DFT results

Calculations on Ga2Al3Sb5 in I-4m2 with PET-MAD-S 1.6 (machine-learned potential) yield an atomic volume of 29.3 A^3/atom.

With HSEsol, we obtain for the RbSnCl3(100) surface in P21/m (5.5 Å film) an ionisation energy of 7.07 eV.

With rev-vdW-DF2, we obtain for Zr_Ti in TiNi2Te3 in P21/m (1 in 4) (remark: doubtful: it includes the strain energy of another functional's geometry) a ΔE_sub of -0.42 eV.

With r2SCAN, we obtain for Pd_Pt in RhPt2ZnO6 in Cmmm (1 in 6) a lattice constant a of 7.103 Å, a unit cell dimension b of 10.02 Å, a lattice parameter c of 3.118 Å, an average bond length at the dopant site (6 nearest neighbors) of 2.031 Å and a volume change per atom of -0.111 %.

Calculations on the Cr3Fe(0001) surface in R-3m (4.0 Å film) with PBEsol yield an electronic density of states near the Fermi level (within about 0.2 eV) of 1.123 states/eV per atom, a spin polarisation in the vicinity of the Fermi level of 26.46 % and a max. atomic spin moment ms of 2.525 μ_B.

Calculations on the Y2ZnIn(110) surface in P4/mmm (5.1 Å film) with PBEsol yield a surface energy of 1.16 J/m^2.

Calculations on the Ni2Sn3(0001) surface in P63/mmc (12.4 Å film) with HSE06 (remark: doubtful) yield an electronic density of states near the Fermi level (within about 0.2 eV) of 0.366 states/eV per atom.

With r2SCAN, we obtain for the FrAsSe3(100) surface in P21 (4.9 Å film) a theoretical Eg of 0.93 eV.

With HSE06, we obtain for Cd5S2SeTe2 in Cm a minimum nearest-neighbour distance of 2.547 Å.

Calculations on the (010) surface of TiAl2 in Pmmn (9.4 Å film) with PBEsol yield a surface energy of 1.67 J/m^2.

With PBEsol, we obtain for the TiPdCuIn(110) surface in F-43m (8.9 Å film) a surface energy of 1.63 J/m^2.

Calculations on Rb2ZrCl6 in I4/m with HSE06 yield a formation energy of -2.13 eV atom⁻¹.

With PBE0, we obtain for neutral As_Sb (site 4 of 4) in In5GaAs2Sb4 in P1 (36-atom cell) (remark: doubtful) a theoretical largest energy gap near the Fermi level of 0.726 eV and a theoretical E_gap (HOMO-LUMO) of 0.726 eV.

Calculations on Ni_Cu in CuHg2GaTe4 in I-42m (1 in 4) with r2SCAN yield a lattice constant a of 6.281 Å, a lattice parameter c of 12.64 Å, an average bond length at the dopant site (4 nearest neighbors) of 2.554 Å and a volume change per atom of -0.110 %.

Calculations on C_N (next to 5 Hf and 1 Ti) in Hf2TiN2 in C2/m (1 in 12) with HSE06 yield an electronic density of states near the Fermi level (within about 0.4 eV) of 0.303 states/eV per atom.

With rSCAN, we obtain for neutral Sb_In (site 5 of 6) in In6P4AsSb in P3m1 (36-atom cell) a max. atomic spin moment ms of 0.000 μ_B.

Calculations on ScHfCu in P4/nmm with r2SCAN yield a lattice constant a of 3.164 Å, a lattice parameter c of 11.48 Å, a density of 8.294 g/cm3, a mean nearest-neighbor separation of 2.813 Å and a minimum nearest-neighbour distance of 2.809 Å.

Calculations on Ga4P2SbAs in Pm with HSE06 yield an average distance d_avg from Sb to the 4 nearest atoms of 2.590 Å and an average distance d_avg from As to the 4 nearest atoms of 2.482 Å.

Calculations on CaPdAuAg in I-4m2 with PBEsol yield an elastic modulus C13 of 83.71 GPa, an elastic modulus C33 of 144.0 GPa, an elastic modulus C44 of 50.29 GPa, a Poisson's ratio (Hill) of 0.330, a polycrystalline P-wave velocity of 3.809 km/s and a polycrystalline transverse sound velocity of 1.918 km/s.

Calculations on the (110) surface of SrLa4Se5 in I4/mmm (12.1 Å film) with HSEsol yield a theoretical Eg of 0.00 eV.

Calculations on the RbSnCl2I(110) surface in P-1 (9.2 Å film) with r2SCAN yield a mean nearest-neighbor separation of 2.744 Å, a geometric slab thickness excluding atomic radii of 8.108 Å and a minimum nearest-neighbour distance of 2.472 Å.

Calculations on an isolated sheet of 2H-VSe2 (1 layer) with HLE17 yield an ionisation energy of 7.28 eV.

Calculations on ZrMoN in P4/nmm with PBEsol yield a softest optical mode frequency at q = 0 (negative if unstable) of 136.1 1/cm.

Calculations on the (010) surface of SnBiSe3 in P21/m (4.0 Å film) with PBEsol yield an EA of 4.59 eV.

With LDA, we obtain for P_Te (next to 4 Ag and 2 Bi) in Ag3BiTe4 in C2/m (1 in 12) an electronic density of states near the Fermi level (within about 0.4 eV) of 0.459 states/eV per atom.

Calculations on the ScZrGe(001) surface in P4/nmm (7.5 Å film) with PET-OMAD-S (machine-learned potential) yield a surface energy of 0.95 J/m^2.

With r²SCAN+D3(BJ), we obtain for Br_S (site 1 of 5) in Sn3PtS5Se3 in Pm (1 in 10) a theoretical largest energy gap near the Fermi level of 0.872 eV and a theoretical E_gap (HOMO-LUMO) of 0.000 eV.

Calculations on Pt_Ag (10-fold site) in CaAg6Ga4 in P-6m2 (1 in 18) with HSE06 yield an electronic density of states near the Fermi level (within about 0.4 eV) of 0.316 states/eV per atom.

Calculations on the SrHF(100) surface in P4/nmm (14.3 Å film) with PBEsol+D3 yield an EA of 1.07 eV.

Calculations on Mo_Ca in sodalite-type Ca4Al6O13 (1 in 8) with rev-vdW-DF2 yield a total spin moment ms of the cell of 2 μ_B and a max. atomic spin moment ms of 1.403 μ_B.

Calculations on a neutral Ta-on-Hf antisite (site 3 of 3) in Hf3Zr2TaN6 in P3m1 (48-atom cell) with r²SCAN-L yield an electronic density of states near the Fermi level (within about 0.4 eV) of 0.284 states/eV per atom.

Calculations on BaPbTaNbO6 in I4/mmm with r2SCAN yield a density of 8.732 g/cm3, a mean nearest-neighbor separation of 2.193 Å, a lattice constant a of 5.768 Å, a lattice parameter c of 16.34 Å, an average distance d_avg from Ta to the 6 nearest atoms of 2.024 Å and an average distance d_avg from Nb to the 6 nearest atoms of 2.056 Å.